Q: What does r²SCAN+rVV10 on rev-vdW-DF2 geometries give for an ordered monolayer of the amine C18H39N (R-NH2 → RNH2*, R = octadecyl) on bare ZrN(100) (4.77 molecules per nm², 1 per cell) (remark: this kind of calculation missed its lab check; such changes were mostly too negative)?
A: The overlayer-induced change in work function ΔW is -1.36 eV.

Task: estimate the BEEF-vdW on rev-vdW-DF2 geometries result for an ordered monolayer of the phosphonic acid C8H19O3P (R-PO(OH)2 → RPO3* + H2, R = octyl) on clean RuAl(110) surface (3.19 molecules per nm², 2 per cell) (remark: this kind of calculation missed its lab check; r2SCAN+rVV10's magnetism here may be an artefact; such changes were mostly too negative; the molecules pull a cation off the surface, and may etch it).
Answer: overlayer-induced change in work function ΔW -1.10 eV

Task: estimate the optB88-vdW on rev-vdW-DF2 geometries result for an ordered monolayer of the amine C12H27N (R-NH2 → RNH2*, R = dodecyl) on bare Ti(0001) (3.85 molecules per nm², 2 per cell) (remark: this kind of calculation missed its lab check; r2SCAN+rVV10's magnetism here may be an artefact; such changes were mostly too negative; noisy by about 0.05 eV; without spin, though the layer may be magnetic).
Answer: overlayer-induced change in work function ΔW -2.42 eV

Q: What does rev-vdW-DF2 give for an ordered monolayer of the sulfonic acid C8H18O3S (R-SO3H → RSO3* + H*, R = octyl, H* on a surface anion) on clean rutile SnO2(110) (3.11 molecules per nm², 2 per cell) (remark: this kind of calculation missed its lab check; sensitive to the slab's thickness; such changes were mostly too negative)?
A: The ΔΦ (vacuum level shift, no band bending) is -1.28 eV.

Task: estimate the rev-vdW-DF2 result for an ordered monolayer of the aminosilane C10H17NSi (O-H* + R-SiMe2(NMe2) → O-SiMe2R* + HNMe2, R = phenyl) on α-quartz SiO2(10-10) with 7.6 vicinal silanols per nm² (2.55 molecules per nm², 2 per cell) (remark: this kind of calculation missed its lab check; such changes were mostly too negative).
Answer: ΔΦ (vacuum level shift, no band bending) -1.14 eV

Q: What does optB88-vdW on rev-vdW-DF2 geometries give for an ordered monolayer of the carboxylic acid C12H25NO2 (R-COOH → RCOO* + ½ H2, R = 11-aminoundecyl) on bare Mo(110) (4.09 molecules per nm², 2 per cell) (remark: this kind of calculation missed its lab check; such changes were mostly too negative; noisy by about 0.05 eV; a carboxylate has bent over, and binds through its carbon too)?
A: The overlayer-induced change in work function ΔW is -1.72 eV.

Task: estimate the rev-vdW-DF2 result for an ordered monolayer of the alkyne C6H10 (R-C≡CH → RCC* + ½ H2, R = butyl) on unmodified gold (111) (5.49 molecules per nm², 2 per cell) (remark: this kind of calculation missed its lab check; such changes were mostly too negative; without the herringbone reconstruction).
Answer: overlayer-induced change in work function ΔW -2.26 eV

Q: What does rev-vdW-DF2 give for an ordered monolayer of the carboxylic acid C5H10O2 (R-COOH → RCOO* + H*, R = butyl, H* on a surface anion) on bare tetragonal SrTiO3(001), SrO-ended (4.95 molecules per nm², 3 per cell) (remark: this kind of calculation missed its lab check; such changes were mostly too negative)?
A: The ΔΦ (vacuum level shift, no band bending) is 1.75 eV.

Task: estimate the BEEF-vdW on rev-vdW-DF2 geometries result for an ordered monolayer of the carboxylic acid C12H25NO2 (R-COOH → RCOO* + H*, R = 11-aminoundecyl, H* on a surface anion) on bare monoclinic WO3(001) substrate (1.84 molecules per nm², 1 per cell) (remark: this kind of calculation missed its lab check; such changes were mostly too negative; protons moved, so the layer isn't quite the equation's product).
Answer: ΔΦ (vacuum level shift, no band bending) -0.92 eV

Task: estimate the BEEF-vdW on rev-vdW-DF2 geometries result for an ordered monolayer of the carboxylic acid C13H26O2 (R-COOH → RCOO* + ½ H2, R = dodecyl) on clean θ-TaN(0001) slab terminated in Ta (3.84 molecules per nm², 2 per cell) (remark: this kind of calculation missed its lab check; such changes were mostly too negative; a carboxylate has bent over, and binds through its carbon too).
Answer: overlayer-induced change in work function ΔW -2.27 eV

Q: What does r²SCAN+rVV10 on rev-vdW-DF2 geometries give for an ordered monolayer of the thiol C11H24S (R-SH → RS* + ½ H2, R = undecyl) on bare Rh(111) (4.02 molecules per nm², 1 per cell) (remark: this kind of calculation missed its lab check; such changes were mostly too negative)?
A: The overlayer-induced change in work function ΔW is -1.53 eV.

Task: estimate the r²SCAN+rVV10 on rev-vdW-DF2 geometries result for an ordered monolayer of the carboxylic acid C8H8O2 (R-COOH → RCOO* + H*, R = benzyl, H* on a surface anion) on bare GaN(10-10) (3.04 molecules per nm², 1 per cell) (remark: this kind of calculation missed its lab check; such changes were mostly too negative).
Answer: ΔΦ (vacuum level shift, no band bending) -1.16 eV

Q: What does r²SCAN+rVV10 on rev-vdW-DF2 geometries give for an ordered monolayer of the carboxylic acid C7H5F9O2 (R-COOH → RCOO* + ½ H2, R = 1H,1H,2H,2H-perfluorohexyl) on unmodified cobalt (0001) (3.81 molecules per nm², 2 per cell) (remark: this kind of calculation missed its lab check; such changes were mostly too negative)?
A: The overlayer-induced change in work function ΔW is 0.53 eV.

Task: estimate the optB88-vdW on rev-vdW-DF2 geometries result for an ordered monolayer of the alkyne C14H26 (R-C≡CH → RCC* + ½ H2, R = dodecyl) on bare Pt(111) (4.28 molecules per nm², 2 per cell) (remark: this kind of calculation missed its lab check; such changes were mostly too negative; noisy by about 0.05 eV).
Answer: overlayer-induced change in work function ΔW -2.45 eV

Task: estimate the rev-vdW-DF2 result for an ordered monolayer of the amine C18H39N (R-NH2 → RNH2*, R = octadecyl) on bare CoSi2(111), ending in a Si-Co-Si trilayer (3.28 molecules per nm², 2 per cell) (remark: this kind of calculation missed its lab check; such changes were mostly too negative).
Answer: overlayer-induced change in work function ΔW -2.76 eV

Task: estimate the r²SCAN+rVV10 on rev-vdW-DF2 geometries result for an ordered monolayer of the silanetriol C8H20O3Si (O-H* + R-Si(OH)3 → O-Si(OH)2R* + H2O, R = octyl) on hydroxyl-covered m-HfO2(001) bearing 7.6 bridging OH/nm² (3.79 molecules per nm², 1 per cell) (remark: this kind of calculation missed its lab check; such changes were mostly too negative; the silanes aren't cross-linked).
Answer: ΔΦ (vacuum level shift, no band bending) -0.59 eV

Q: What does BEEF-vdW on rev-vdW-DF2 geometries give for an ordered monolayer of the alkyne C10H18 (C-H* + R-C≡CH → C-CH=CHR*, R = octyl) on diamond(111), with one H on each top C atom (4.56 molecules per nm², 1 per cell) (remark: this kind of calculation missed its lab check; such changes were mostly too negative)?
A: The ΔΦ (vacuum level shift, no band bending) is -0.47 eV.

Q: What does r²SCAN+rVV10 on rev-vdW-DF2 geometries give for an ordered monolayer of the thiol C6HF5S (R-SH → RS* + ½ H2, R = pentafluorophenyl) on bare Ir(111) (3.93 molecules per nm², 2 per cell) (remark: this kind of calculation missed its lab check; such changes were mostly too negative)?
A: The overlayer-induced change in work function ΔW is -0.34 eV.

Q: What does r²SCAN+rVV10 on rev-vdW-DF2 geometries give for an ordered monolayer of the carboxylic acid C13H10O2 (R-COOH → RCOO* + ½ H2, R = biphenyl-4-yl) on unmodified tantalum (110) (3.72 molecules per nm², 2 per cell) (remark: this kind of calculation missed its lab check; such changes were mostly too negative; a carboxylate has bent over, and binds through its carbon too)?
A: The overlayer-induced change in work function ΔW is -1.42 eV.

Q: What does BEEF-vdW on rev-vdW-DF2 geometries give for an ordered monolayer of the phosphonic acid C6H7O3P (R-PO(OH)2 → RPO3H* + ½ H2, R = phenyl) on unmodified nickel (111) (4.81 molecules per nm², 2 per cell) (remark: this kind of calculation missed its lab check; such changes were mostly too negative)?
A: The overlayer-induced change in work function ΔW is -1.39 eV.

Q: What does optB88-vdW on rev-vdW-DF2 geometries give for an ordered monolayer of the phosphonic acid C6H2F5O3P (R-PO(OH)2 → RPO3H* + ½ H2, R = pentafluorophenyl) on unmodified aluminum (111) (3.63 molecules per nm², 2 per cell) (remark: this kind of calculation missed its lab check; such changes were mostly too negative; noisy by about 0.05 eV; a thicker slab binds a little more weakly)?
A: The overlayer-induced change in work function ΔW is -0.16 eV.

Q: What does r²SCAN+rVV10 on rev-vdW-DF2 geometries give for an ordered monolayer of the alcohol C8H18O (R-OH → RO* + H*, R = octyl, H* on a surface anion) on bare β-Ga2O3(010) (4.37 molecules per nm², 3 per cell) (remark: this kind of calculation missed its lab check; such changes were mostly too negative)?
A: The ΔΦ (vacuum level shift, no band bending) is -1.72 eV.

Q: What does r²SCAN+rVV10 on rev-vdW-DF2 geometries give for an ordered monolayer of the silanetriol C12H25F3O3Si (O-H* + R-Si(OH)3 → O-Si(OH)2R* + H2O, R = 12,12,12-trifluorododecyl) on β-Si3N4(0001) terminated with 6.0 OH nm⁻² and 6.0 NH nm⁻² (4 molecules per nm², 2 per cell) (remark: this kind of calculation missed its lab check; such changes were mostly too negative; the silanes aren't cross-linked)?
A: The ΔΦ (vacuum level shift, no band bending) is 0.68 eV.

Task: estimate the r²SCAN+rVV10 on rev-vdW-DF2 geometries result for an ordered monolayer of the sulfonic acid C12H26O3S (R-SO3H → RSO3* + H*, R = dodecyl, H* on a surface anion) on clean RuO2(110) surface (3.4 molecules per nm², 2 per cell) (remark: this kind of calculation missed its lab check; r2SCAN+rVV10's magnetism here may be an artefact; such changes were mostly too negative; without spin, though the layer may be magnetic).
Answer: overlayer-induced change in work function ΔW 0.02 eV

Q: What does r²SCAN+rVV10 on rev-vdW-DF2 geometries give for an ordered monolayer of the amine C6H7N (R-NH2 → RNH2*, R = phenyl) on bare α-Al2O3(1-102) (4.11 molecules per nm², 2 per cell) (remark: this kind of calculation missed its lab check; such changes were mostly too negative)?
A: The ΔΦ (vacuum level shift, no band bending) is -1.77 eV.

Task: estimate the optB88-vdW on rev-vdW-DF2 geometries result for an ordered monolayer of the amine C12H27N (R-NH2 → RNH2*, R = dodecyl) on bare WC(0001), ending in W (4.55 molecules per nm², 1 per cell) (remark: this kind of calculation missed its lab check; such changes were mostly too negative; noisy by about 0.05 eV).
Answer: overlayer-induced change in work function ΔW -2.80 eV

Q: What does rev-vdW-DF2 give for an ordered monolayer of the thiol C11H22S (R-SH → RS* + ½ H2, R = undec-10-enyl) on clean NiAl(110) surface (4.33 molecules per nm², 1 per cell) (remark: this kind of calculation missed its lab check; such changes were mostly too negative)?
A: The overlayer-induced change in work function ΔW is -0.96 eV.

Task: estimate the r²SCAN+rVV10 on rev-vdW-DF2 geometries result for an ordered monolayer of the amine C8H19N (R-NH2 → RNH2*, R = octyl) on bare tetragonal W2N(001), of the β-Mo2N type (5.46 molecules per nm², 1 per cell) (remark: this kind of calculation missed its lab check; such changes were mostly too negative).
Answer: overlayer-induced change in work function ΔW -2.49 eV

Task: estimate the optB88-vdW on rev-vdW-DF2 geometries result for an ordered monolayer of the sulfonic acid C6H6O3S (R-SO3H → RSO3* + H*, R = phenyl, H* on a surface anion) on bare monoclinic ZrO2(-111) (2.25 molecules per nm², 1 per cell) (remark: this kind of calculation missed its lab check; such changes were mostly too negative).
Answer: ΔΦ (vacuum level shift, no band bending) -0.13 eV

Q: What does r²SCAN+rVV10 on rev-vdW-DF2 geometries give for an ordered monolayer of the phosphonic acid C12H27O3P (R-PO(OH)2 → RPO3H* + H*, R = dodecyl, H* on a surface anion) on clean AlN(10-10) surface (2.59 molecules per nm², 2 per cell) (remark: this kind of calculation missed its lab check; such changes were mostly too negative; protons moved, so the layer isn't quite the equation's product)?
A: The ΔΦ (vacuum level shift, no band bending) is 1.23 eV.

Q: What does optB88-vdW on rev-vdW-DF2 geometries give for an ordered monolayer of the phosphonic acid C6H6F9O3P (R-PO(OH)2 → RPO3H* + H*, R = 1H,1H,2H,2H-perfluorohexyl, H* on a surface anion) on clean wurtzite ZnO(10-10) (2.39 molecules per nm², 2 per cell) (remark: this kind of calculation missed its lab check; such changes were mostly too negative)?
A: The ΔΦ (vacuum level shift, no band bending) is 0.90 eV.

Task: estimate the optB88-vdW on rev-vdW-DF2 geometries result for an ordered monolayer of the carboxylic acid C12H24O3 (R-COOH → RCOO* + ½ H2, R = 11-hydroxyundecyl) on unmodified silver (111) (3.97 molecules per nm², 2 per cell) (remark: this kind of calculation missed its lab check; such changes were mostly too negative; noisy by about 0.05 eV).
Answer: overlayer-induced change in work function ΔW -0.47 eV